Calculated properties

DFT (r2SCAN) gives V2Te2O9 (Fdd2) (remark: without LO-TO splitting) a highest optical phonon frequency at Γ of 1002 1/cm.

r2SCAN+rVV10 gives I-Cu2WS4 (remark: without LO-TO splitting) a highest optical phonon frequency at Γ of 462 1/cm.

DFT (r2SCAN) gives KDP (KH2PO4) (I-42d, tetragonal) (remark: has imaginary modes; without LO-TO splitting) a highest optical phonon frequency at Γ of 1387 1/cm.

DFT (r2SCAN) predicts that RuP3O9 (C2/c, monoclinic) (remark: has imaginary modes; without LO-TO splitting) has a highest optical phonon frequency at Γ of 1287 1/cm.

DFT (r2SCAN) gives WCo7 (P-6m2, hexagonal) (remark: without LO-TO splitting) a highest optical phonon frequency at Γ of 287 1/cm.

r2SCAN+U gives CsV3[BP2O8(OH)2]2·2H2O (C2/m, monoclinic) (remark: without LO-TO splitting) a highest optical phonon frequency at Γ of 3506 1/cm.

DFT (r2SCAN) predicts that orthorhombic perovskite SrPbO3 (remark: without LO-TO splitting) has a highest optical phonon frequency at Γ of 598 1/cm.

DFT (r2SCAN) predicts that SrLu2O4 (Fd-3m, cubic) (remark: without LO-TO splitting) has a highest optical phonon frequency at Γ of 592 1/cm.